Computed values

Q: What does scalar-relativistic Hartree-Fock give for the oxygen–cadmium neutral-atom pair in isolation (lowest-energy electronic solution found, vs. two non-interacting atoms) (remark: not checked against measurements)?
A: The interaction energy (0.2 Å apart) is 7270.7 eV, the interaction energy (0.25 Å apart) is 4503.5 eV, the interaction energy (0.3 Å apart) is 2941.0 eV, the interaction energy (0.35 Å apart) is 2022.3 eV, the interaction energy (0.4 Å apart) is 1450.3 eV and the interaction energy (0.45 Å apart) is 1062.9 eV.

Task: estimate the r²SCAN + T-matrix and Boltzmann transport result for C_B in BN (No. 216) (neutral charge state with 1 unpaired electron) (remark: this method missed its lab check; leaves out scattering by the defect's spin or reorientation).
Answer: threshold defect concentration (lowering the lattice thermal conductivity at 300 K by 10%) 2.2e+19 cm⁻³ and threshold defect concentration (lowering the lattice thermal conductivity at 300 K by 50%) 3.5e+20 cm⁻³

Task: estimate the r²SCAN+rVV10//rev-vdW-DF2 result for RuHF₄/RuAl(100) (Al-terminated) (remark: the same calculation in rev-vdW-DF2 missed its lab check).
Answer: formation energy (against Ru(s), HF(g) and H2(g)) -4.87 eV

Task: estimate the r2SCAN result for HfVP (No. 62) (r2SCAN cell and atomic positions, with c > a > b).
Answer: ballistic conductance per area (across the (111) plane) 0.322 ×10¹⁵ S/m²